Calculated properties

Formula, Space group, Case, Method, Result
orthorhombic HfNbMo2C4, Pmm2, -, r²SCAN, crystal density 9.613 g/cc; mean nearest-neighbor separation 2.204 Å; unit-cell parameter a 3.147 Å; cell parameter along the b axis 4.459 Å; c-axis lattice parameter 6.296 Å; Mo-site bond length averaged over the 6 nearest neighbours 2.213 Å
orthorhombic GeSi7, Cmm2, -, r²SCAN, crystal density 2.595 g/cc; mean nearest-neighbor separation 2.352 Å; unit-cell parameter a 3.859 Å; cell parameter along the b axis 9.422 Å; c-axis lattice parameter 9.475 Å; Ge-site bond length averaged over the 4 nearest neighbours 2.402 Å
LaYSiSe, R3m, -, r²SCAN, crystal density 5.073 g/cc; mean nearest-neighbor separation 2.960 Å; unit-cell parameter a 4.248 Å; c-axis lattice parameter 21.04 Å; Si-site bond length averaged over the 6 nearest neighbours 2.961 Å
rhombohedral NaYBi2O6, R3, -, r²SCAN, crystal density 6.968 g/cc; mean nearest-neighbor separation 2.183 Å; unit-cell parameter a 5.774 Å; c-axis lattice parameter 15.50 Å; Y-site bond length averaged over the 6 nearest neighbours 2.285 Å
cubic Li2PdSb, F-43m, -, GGA-PBEsol, crystal density 6.447 g/cc; mean nearest-neighbor separation 2.726 Å; unit-cell parameter a 6.294 Å; Pd-site bond length averaged over the 8 nearest neighbours 2.726 Å
Sn3Ge2Si3, Cm, -, r²SCAN, crystal density 4.671 g/cc; mean nearest-neighbor separation 2.517 Å; unit-cell parameter a 13.89 Å; cell parameter along the b axis 4.193 Å; c-axis lattice parameter 7.259 Å; interaxial angle β in the conventional cell 100.0 °
cubic La2AuGe, Fm-3m, -, r²SCAN, crystal density 8.463 g/cc; mean nearest-neighbor separation 3.267 Å; unit-cell parameter a 7.546 Å; Au-site bond length averaged over the 8 nearest neighbours 3.267 Å
tetragonal Ag4CuAu3Sb4, I-42m, -, r²SCAN, crystal density 10.46 g/cc; mean nearest-neighbor separation 2.827 Å; unit-cell parameter a 6.194 Å; c-axis lattice parameter 13.01 Å; average distance from Cu to its 12 nearest neighbors 2.907 Å; average distance from Au to its 12 nearest neighbors 2.957 Å
orthorhombic SnCdS2, Pmmm, -, r²SCAN+rVV10, crystal density 5.595 g/cc; mean nearest-neighbor separation 2.796 Å; unit-cell parameter a 3.951 Å; cell parameter along the b axis 3.965 Å; c-axis lattice parameter 5.593 Å; Cd-site bond length averaged over the 3 nearest neighbours 2.797 Å
tetragonal La2NiCuC, P4/mmm, -, r²SCAN, crystal density 6.658 g/cc; mean nearest-neighbor separation 2.434 Å; unit-cell parameter a 5.331 Å; c-axis lattice parameter 3.617 Å; Cu-site bond length averaged over the 22 nearest neighbours 3.706 Å
Nb3CrRu4, Im-3m, -, GGA-PBEsol, crystal density 10.22 g/cc; mean nearest-neighbor separation 2.686 Å; unit-cell parameter a 6.204 Å; Nb-site bond length averaged over the 8 nearest neighbours 2.686 Å
cubic rubidium hexafluorotantalate, Fm-3m, -, r²SCAN, crystal density 3.005 g/cc; mean nearest-neighbor separation 2.020 Å; unit-cell parameter a 9.438 Å
monoclinic TiNbCo2NiAl, C2/m, -, r²SCAN, crystal density 7.395 g/cc; mean nearest-neighbor separation 2.476 Å; unit-cell parameter a 8.437 Å; cell parameter along the b axis 5.545 Å; c-axis lattice parameter 6.918 Å; interaxial angle β in the conventional cell 107.1 °
orthorhombic Pb6S2Te3Se, Amm2, -, HSE, crystal density 7.776 g/cc; mean nearest-neighbor separation 2.988 Å; unit-cell parameter a 6.309 Å; cell parameter along the b axis 6.308 Å; c-axis lattice parameter 18.99 Å; average distance from Se to its 6 nearest neighbors 3.180 Å
B3GaSb4, P3m1, -, r²SCAN, crystal density 5.984 g/cc; mean nearest-neighbor separation 2.325 Å; unit-cell parameter a 3.829 Å; c-axis lattice parameter 12.88 Å; first-shell ⟨d⟩ at the Sb site 2.320 Å
monoclinic TeCl, C2/m, -, r²SCAN+D3(BJ), crystal density 4.569 g/cc; mean nearest-neighbor separation 2.621 Å; unit-cell parameter a 13.68 Å; cell parameter along the b axis 4.059 Å; c-axis lattice parameter 10.68 Å; interaxial angle β in the conventional cell 126.9 °
orthorhombic NbMo, Amm2, -, r²SCAN, crystal density 9.417 g/cc; mean nearest-neighbor separation 2.773 Å; unit-cell parameter a 4.542 Å; cell parameter along the b axis 6.446 Å; c-axis lattice parameter 9.101 Å; Nb-site bond length averaged over the 14 nearest neighbours 2.973 Å
cubic LiZrRhSn, F-43m, -2.25% (001) biaxial strain, r²SCAN, crystal density 8.109 g/cc; mean nearest-neighbor separation 2.772 Å; shortest Sn–X distance (X in the first shell) 2.772 Å; longest Sn–X distance (X = first-shell neighbor) 2.772 Å; lattice strain perpendicular to the (001) planes 2.533 %
tetragonal Sc2SbO2, I4/mmm, -, r²SCAN, crystal density 4.893 g/cc; mean nearest-neighbor separation 2.325 Å; unit-cell parameter a 3.625 Å; c-axis lattice parameter 12.59 Å; Sc-site bond length averaged over the 4 nearest neighbours 2.070 Å
Zr2AuP, Amm2, -, r²SCAN, crystal density 9.023 g/cc; mean nearest-neighbor separation 2.630 Å; unit-cell parameter a 3.761 Å; cell parameter along the b axis 3.798 Å; c-axis lattice parameter 10.57 Å; Au-site bond length averaged over the 2 nearest neighbours 2.550 Å
monoclinic V4S3O3, C2, -, GGA-PBEsol, crystal density 4.161 g/cc; mean nearest-neighbor separation 2.087 Å; unit-cell parameter a 5.186 Å; cell parameter along the b axis 10.62 Å; c-axis lattice parameter 5.224 Å; interaxial angle β in the conventional cell 105.2 °
tetragonal HfAgGa2, P4/mmm, -, r²SCAN, crystal density 10.30 g/cc; mean nearest-neighbor separation 2.870 Å; unit-cell parameter a 4.177 Å; c-axis lattice parameter 3.936 Å; Hf-site bond length averaged over the 12 nearest neighbours 2.898 Å
monoclinic TaSeS, P2/m, -, r²SCAN+rVV10, crystal density 7.676 g/cc; mean nearest-neighbor separation 2.506 Å; unit-cell parameter a 5.917 Å; cell parameter along the b axis 3.425 Å; c-axis lattice parameter 12.60 Å; interaxial angle β in the conventional cell 98.49 °
hexagonal Sc2Si, P6_3/mmc, -, r²SCAN, crystal density 3.436 g/cc; mean nearest-neighbor separation 2.802 Å; unit-cell parameter a 4.718 Å; c-axis lattice parameter 5.918 Å; Si-site bond length averaged over the 11 nearest neighbours 2.971 Å